At the OFR2 level, orthorhombic Rh3CoY2B4C2 [C222] (remark: doubtful: it includes the strain energy of another functional's geometry) shows a mixing enthalpy with respect to I4/mmm YRh2B2C and I4/mmm YCo2B2C of 7.879 meV atom⁻¹.

According to OFR2, tetragonal RhCoYB2C [I-4m2] (remark: doubtful: it includes the strain energy of another functional's geometry) has a mixing enthalpy with respect to I4/mmm YRh2B2C and I4/mmm YCo2B2C of 4.283 meV atom⁻¹.